DFT results

| Compound | Symmetry | System | Functional | Remark | Result |
|---|---|---|---|---|---|
| 2H-tungsten diselenide | - | V_W-Nb_W complex | hybrid DFT (HSE06) | at or just beyond a band edge in HSE06 | (+1/0) donor level above the valence band -0.06 eV; donor ionization energy (+1/0) 1.51 eV |
| Al₂SbAs | No. 122 | point defect C_As | r2SCAN+rVV10 with HSE06 band edges | - | acceptor ionization energy (0/-1) 0.04 eV; (0/-1) acceptor level below the conduction band 1.79 eV |
| CuGeAsS | R3m | Mg on Cu's site | hybrid DFT (HSE06) | - | (+1/0) donor level above the valence band 0.37 eV; donor ionization energy (+1/0) 0.02 eV |
| hexagonal yttrium oxide | No. 164 | point defect La_Y | r2SCAN with HSE06 band edges | - | acceptor ionization energy (0/-1) 5.47 eV; (0/-1) acceptor level below the conduction band 0.27 eV; (-1/-2) double acceptor level above the valence band 5.52 eV; (-1/-2) double acceptor level below the conduction band 0.22 eV |